Calculated properties

Mg$_{5}$Ga (R32) by GGA-PBEsol -> calculated band-gap energy 0.0 eV
Na$_{4}$Cl$_{3}$Br (Pm$\bar{3}$m) by vdW-DF-cx -> calculated band-gap energy 5.0 eV